{"formula": "Hf3WN6", "sg": "R-3", "case": "no spin", "xc": "DFT (r2SCAN)", "volume [Å³ per atom]": 12}
{"formula": "Nb2MoO7", "sg": "C2/c", "xc": "r2SCAN+rVV10", "volume [Å³ per atom]": 12}
{"formula": "CuCo₃O₄", "sg": "C2/m, no. 12", "xc": "r2SCAN+U", "volume [Å³ per atom]": 10}
{"formula": "RhVOF₄", "sg": "Cc, no. 9", "xc": "r2SCAN+U", "volume [Å³ per atom]": 11}